According to ωB97M-V//r2SCAN+rVV10, the reaction [C6H4N3]* + MoO2Cl2 → Cl* + [C6H4N3]MoO2Cl at a full inhibitor layer of benzotriazole (bound by benzotriazole + OH* → C6H4N3* + H2O; 2.1 per nm²), less one molecule per cell, on amorphous SiO<sub>2</sub> with 4.1 OH per 100 Å² of surface (1.45 nm² of surface per supercell) (remark: not checked against measurements; an unconfirmed saddle; one patch of a glass that a learned potential made; the reference layer relaxed to a lower form; the slab has a lower form) has an E<sub>TS</sub> − E(separated reactants) of 0.60 eV and an activation energy E<sub>a</sub> referenced to the adsorbed state of 1.53 eV.